First-principles data

Q: What does r²SCAN give for Ge_Ga with added H near the a-HfO2/a-InGaZnO4 interface (distance from interface 1 into the amorphous InGaZnO4: 2.9 Å) (remark: one site in one model; not checked against measurements)?
A: The Eb (positive if bound) vs. interstitial H 5.8 Å into amorphous InGaZnO4, EF at the valence band maximum of amorphous InGaZnO4 is -0.51 eV, the Eb(H) referenced to H interstitial 5.8 Å inside a-InGaZnO4, bound > 0, EF = midgap of a-InGaZnO4 is -0.51 eV and the Eb(H) referenced to H interstitial 5.8 Å inside a-InGaZnO4, bound > 0, EF = EC of a-InGaZnO4 is -0.51 eV.